{"formula": "Be₂PN₃", "sg": "Cmc2₁", "xc": "DFT (PBEsol)", "transverse speed of sound in a polycrystal [km/s]": 7.515, "elastic Debye temperature [K]": 1243}